[LAK] Ag2SiSSe2 [Cmc2_1] (remark: doubtful: it includes the strain energy of another functional's geometry): energy of formation = -0.39 eV per atom
[LAK] HfTiNi3CuGa2 [P3m1], superlattice with a 1 + 1 repeat (remark: doubtful: it includes the strain energy of another functional's geometry): energy of formation = -0.42 eV per atom